| compound | space group | case | theory | remark | result |
|---|---|---|---|---|---|
| zinc blende AlN doped with 25% B on the cation sites | - | cell and ions relaxed to zero stress, single Al36B12N48 SQS cell | DFT-r2SCAN | the same calculation in HSE06 missed its lab check | calculated band gap (counting any defect levels) 3.42 eV |
| monoclinic (P21/c) HfO2 with Ca on 3.12% of the cation sites and compensating vacancies on 1.56% of the O sites | - | stress-free, one quasi-random Hf31CaO63 cell | DFT-r2SCAN | not checked against measurements | calculated band gap (counting any defect levels) 4.34 eV |
| sinoite (disilicon dinitride oxide) | - | O_N–V_N complex, charge -1, spin 1/2, about C1 symmetry, nucleus: O with 2 Si at 1.63 to 1.65 Å, part of the defect, 2.59 Å from the atom with the most spin | r2SCAN on HSE06 geometries | in a test radical the isotropic part was over 25% off the all-electron value | ¹⁷O hyperfine coupling (Axx + Ayy + Azz)/3 -27.5 MHz; axial component of the ¹⁷O hyperfine tensor, (A∥ − A_iso)/2 -1.80 MHz |
| one Mg atom on a perfect, vacancy-free 1T-ZrS2 ML sheet (freestanding) | - | - | rev-vdW-DF2 on r2SCAN+rVV10 geometries | the same calculation in r2SCAN+rVV10 missed its lab check; may not be converged | E_bind at the most favourable binding site, free-atom reference, positive when bound 1.72 eV; energy at the penetration transition state, referenced to the free atom 1.65 eV |
| gas-phase reaction TaCl4(Me-amd) → TaCl3(Me-amd) + Cl | - | Me-amd: N,N'-dimethylacetamidinato | a collision-limit estimate on ωB97M(2)//PBE0-D3(BJ) | not checked against measurements | upper bound on log10(k∞/s⁻¹) at 200 °C -24.5; upper bound on log10(k∞/s⁻¹) at 300 °C -17.2; upper bound on log10(k∞/s⁻¹) at 400 °C -12.1 |
| the gas-phase dissociative ionization e⁻ + AlCl2(SMe) → AlCl2⁺ + SMe + 2 e⁻ | - | - | PBE0-D3(BJ)//ωB97X-D3(BJ) | not checked against measurements | thermochemical threshold Eth(0 K) 11.59 eV |
| gaseous WOF2 | - | - | ωB97M-V//PBE0-D3(BJ) | - | energy of the triplet relative to the singlet 24.2 kJ/mol |
| pristine TiN(100) | - | reaction [C4H11O3Si]* + Ru(tmm)(CO)3 → [C4H11O3Si]Ru(tmm)(CO)2* + CO (Ru(tmm)(CO)3 = tricarbonyl(trimethylenemethane)ruthenium) at a full inhibitor layer of butyltrihydroxysilane (bound by Si(nBu)(OH)3 → SiC4H11O3* + ½ H2; 5.6 per nm²), in-plane cell area 1.78 nm² | optB88-vdW//r2SCAN+rVV10 | not checked against measurements; from a constrained structure, not a true saddle | apparent activation energy relative to the separated reactants 7.81 eV |
| clean Si(001)-2×1, with one Ga atom in the nearest like top site that isn't bonded to the site | - | reaction Si2H6(g) → Si2H5* + H* (dissociative adsorption) at the two atoms of one dimer (bare Si and bare Si), 2.36 nm² cell | HSE06-D3(BJ)//r2SCAN+rVV10 | not checked against measurements | E_ads before reaction (negative = bound) -0.76 eV; reaction energy from separated reactants to product -2.74 eV |
| Al substituting for W at the (112)[1-10] symmetric tilt grain boundary in C11b WSi2 | - | most stable site, one solute atom per 0.82 nm² | DFT-r2SCAN | - | d_min(Al-Si) at the Al solute 2.59 Å; d_min(Al-W) at the Al solute 3.44 Å; Voronoi cell volume of the Al solute 16.1 Å^3 |
| H_i point defect near the interface of a-HfO2 on a-In3GaZn2O8 | - | at a depth of 5.6 Å in amorphous HfO2 from interface 2, bonded to 1 Hf + 1 O for q = +1 and to 2 Hf for q = -1 | TASK | one site in one model; shallow levels aren't counted | stable defect charge from VBM to CBM of amorphous In3GaZn2O8 1 e |
| rutile TiO2 | - | (110) film strained 50% of the way to the lattice of IrO2, space group Cmm2 | r2SCAN+rVV10 | not checked against measurements | fractional contribution of oxygen to the valence band edge 0.99; fraction of Ti character at the bottom of the conduction band 0.96 |
| β-gallia | C2/m, no. 12 | N_O–H_i complex, most stable configuration of each charge state | DFT-r2SCAN | the pair may not be bound; not checked against measurements | ΔV_rel (q = +3, EF = EV) 7.1 Å^3; relaxation volume (charge state +3, electron reservoir at the CBM) 28.8 Å^3 |
| the gas-phase reaction TeCl2 + H2O → TeCl(OH) + HCl | - | - | transition-state theory on ωB97M(2)//PBE0-D3(BJ) | not checked against measurements; the barrier from the reactants' complex may be much higher | log10 of the effective first-order rate constant in s⁻¹ for 100 Pa of coreactant at 200 °C -3.5; log10 of the effective first-order rate constant in s⁻¹ for 100 Pa of coreactant at 300 °C -2.5; log10 of the effective first-order rate constant in s⁻¹ for 100 Pa of coreactant at 400 °C -1.7 |
| isolated system of one neutral silicon atom and one neutral zinc atom | - | lowest electronic state found, classical scattering, repulsive part of the potential, vs. center-of-mass energy | scalar-relativistic Hartree-Fock | not checked against measurements | transport cross section at 100 eV 3.00 Å²; transport cross section at 300 eV 1.78 Å²; transport cross section at 1000 eV 0.900 Å²; transport cross section at 3000 eV 0.418 Å² |
| the reaction Ti(N(CH3)2)4(g) + 1/2 [AlCl3]2(g) + 3/2 H2(g) → TiAl(s) + 2 HN(CH3)2(g) + 2 CH3NCH2(g) + 3 HCl(g) | - | - | rev-vdW-DF2 | this method missed its lab check, putting depositions too far uphill | electronic energy of reaction 7.00 eV; reaction Gibbs energy at 200 °C with all gaseous species at partial pressures of 1 bar 4.00 eV; reaction Gibbs energy at 300 °C with all gaseous species at partial pressures of 1 bar 3.41 eV; reaction Gibbs energy at 400 °C with all gaseous species at partial pressures of 1 bar 2.83 eV |
| gas-phase dissociative electron attachment e⁻ + Rh(EtCp)2 → Rh(EtCp)⁻ + EtCp | - | - | B2GP-PLYP-D3(BJ)//ωB97X-D3(BJ) | not checked against measurements | thermochemical threshold Eth(0 K) 3.63 eV |
| amorphous In-Ga-Zn oxide (In:Ga:Zn = 5:1:6) | - | O atom (bonded to 1 In, 1 Ga and 1 Zn; 3.81 Å from the defect) at an O vacancy holding one H (charge -1; as H on metal; the missing O was bonded to 1 In, 1 Ga and 1 Zn; nearest metals Ga at 1.6 Å, In at 2.2 Å, Zn at 2.9 Å, In at 3.3 Å and In at 3.5 Å) | HSE06 on r2SCAN geometries | such values missed their lab check; a learned potential made the glass; it may ionize in a larger cell; metals trap two of the electrons, and in HSE06 such forms are almost never as stable as charge +1 | ¹⁷O NMR quadrupolar coupling parameter C_Q -4.58 MHz |
| Si-doped antipolar orthorhombic Pbca HfO2 with 18.8% of the cation sites occupied by Si | - | cell and ions relaxed to zero stress, single Hf26Si6O64 SQS cell | HSE06 on r2SCAN+rVV10 geometries | not checked against measurements; the monoclinic phase is strongly distorted | energy difference from the monoclinic phase, E − E_monoclinic 111.2 meV per formula unit |
| clean (0001) face of Al2O3 in the alpha phase | - | C atom (bonded to 3 H and Al, and to Al of the surface; one of 3 alike) of intact adsorbed AlMe3, coverage = 0.73/nm2 | PBEsol ΔSCF on r2SCAN+rVV10 geometries | its lab check passed, but had no case like this; at best metastable, as a reacted form is lower | C 1s core ionization energy (relative to the vacuum level of the surface with no adsorbate, calibrated using one experimental peak) 289.66 eV |
| Pca2₁ Hf0.5Zr0.5O2 with 6.25% Ga on cation sites, compensated by vacancies on 1.56% of O sites | - | (001) film, εxx = εyy = +2%, single SQS cell (Hf15Zr15Ga2O63) | DFT-PBEsol | not checked against measurements | mean static dielectric constant at fixed strain 28.0; ε⊥ (static, normal to the film plane, fixed strain) 29.9; ⟨ε∞⟩ 5.25; static relative permittivity εr along the long axis a at constant strain 22.3; clamped static relative permittivity along b 31.8; εcc(0) at fixed strain, c being the polar axis 29.9 |
| gas-phase reaction PMe2(vinyl) → PMe2 + vinyl | - | - | ωB97M-V//PBE0-D3(BJ) | not checked against measurements | enthalpy of bond dissociation at 298 K 349.4 kJ mol⁻¹; reaction Gibbs energy, ΔrG, at T = 298 K and p = 1 bar 296 kJ mol⁻¹; reaction Gibbs energy, ΔrG, at T = 500 K and p = 1 bar 260 kJ mol⁻¹; reaction Gibbs energy, ΔrG, at T = 700 K and p = 1 bar 224 kJ mol⁻¹ |
| the gas-phase dissociative electron attachment e⁻ + RuF2(NH2) → RuF2 + NH2⁻ | - | - | B2GP-PLYP-D3(BJ)//ωB97X-D3(BJ) | not checked against measurements; a ground state's spin is unsure | thermochemical threshold Eth(0 K) 1.45 eV |
| amorphous InGaZnO4 of low density (4.75 g/cm³) | - | H atom (of a hydroxyl; nearest O at 0.966 and 2.61 Å; its O has Ga at 1.97 Å (which has 4 O), In at 2.24 Å (5 O), Zn at 2.31 Å (5 O)) at interstitial H (charge +1; as a hydroxyl; nearest metals Ga at 2.4 Å, In at 2.6 Å, Zn at 2.8 Å, Ga at 3.2 Å and Zn at 3.3 Å) | HSE06 on r2SCAN geometries | such values missed their lab check, which had only other elements; a learned potential made the glass | ²H QCC (C_Q) 0.308 MHz; electric-field-gradient (EFG) asymmetry η 0.06 |
| free-standing Hf0.5Zr0.5O2 slab (parent phase: monoclinic P21/c, orientation: (-111), cation layers: 5) | - | alternating Hf/Zr planes, 1 extra O in peroxide form per face per 44 Å² cell | r2SCAN+rVV10 | not checked against measurements | cation interlayer distance d_1,2, counted from the higher-vacuum-level face 3.172 Å; cation interlayer distance d_2,3, counted from the higher-vacuum-level face 3.150 Å; cation interlayer distance d_3,4, counted from the higher-vacuum-level face 3.151 Å; cation interlayer distance d_4,5, counted from the higher-vacuum-level face 3.170 Å |
| amorphous SiO2 surface bearing 4.1 OH groups per nm² | - | Mo(CO)6 adsorbed on a full inhibitor layer of 1,3-dimethylimidazol-2-ylidene (bound by IMe + H* → C5H9N2*; 0.7 per nm²), in-plane cell area 1.45 nm² | ωB97M-V//r2SCAN+rVV10 | not checked against measurements; one patch of a glass that a learned potential made; the slab has a lower form | molecular E_ads, negative for exothermic adsorption -0.64 eV |
| gaseous InHEt2 | - | name: diethylhydridoindium | B2GP-PLYP-D3(BJ)//ωB97X-D3(BJ) | not checked against measurements | vertical IP 8.56 eV; first adiabatic ionization energy 7.71 eV; AEA 0.32 eV; anion vertical detachment energy 1.01 eV |
| hydrolysis of the Si–O bond in the SiO2 cluster model Si(OSiH3)(OH)2-OSiH3 by H2O in aqueous solution | - | model with 3 extra explicit waters, reacting associatively in pure water | r2SCAN-D4/SMD//B3LYP-D4 | this method missed its lab check | overall free-energy barrier ΔG‡ (25 °C, largest climb from the reactants or any earlier minimum) 77.9 kJ mol⁻¹; log10(k_Eyring/s⁻¹) per bond at 25 °C in pure water -0.9 |
| isolated system of one neutral nickel atom and one neutral gold atom | - | sign convention: + for a positive Au end, state: lowest found | scalar-relativistic r2SCAN | - | μ at 0.35 Å separation -2.14 D; μ at 0.4 Å separation -1.30 D; μ at 0.45 Å separation 0.08 D; μ at 0.5 Å separation 1.28 D; μ at 0.6 Å separation 1.38 D; μ at 0.7 Å separation 2.07 D |
| gas-phase reaction Ta(vinyl)F4 → TaF4 + vinyl | - | - | PBE0-D3(BJ) | not checked against measurements | enthalpy of bond dissociation at 298 K 317.3 kJ mol⁻¹; reaction entropy change at 298 K, 1 bar 176 J/(mol K) |
| Ru(0001) surface with a monolayer of hydrogen adsorbed at fcc hollow sites | - | C atom (in C9H24NO3Si, which has no bond to the surface; bonded to 3 H and C; one of 3 alike) of reacted (3-aminopropyl)triethoxysilane (turned into C9H24NO3Si (with H from the slab, with no bond to the surface)), coverage = 0.63/nm2 | r2SCAN ΔSCF on r2SCAN+rVV10 geometries | its lab check passed, but had no case like this; other products may be lower; the hole is probably overscreened in this small cell | BE(C 1s) relative to the Fermi edge with single-line experimental calibration 285.31 eV |
| 4H-carborundum | - | Mo_Si defect, most stable configuration of each charge state | DFT-r2SCAN | not checked against measurements | P_min (q = 0), lowest principal value of the elastic dipole tensor Pij (P > 0 for expansion) 7.8 eV; intermediate eigenvalue of the elastic dipole tensor in charge state 0 (positive for lattice expansion) 12.2 eV; largest principal value of the elastic dipole tensor in charge state 0 (positive for lattice expansion) 12.2 eV |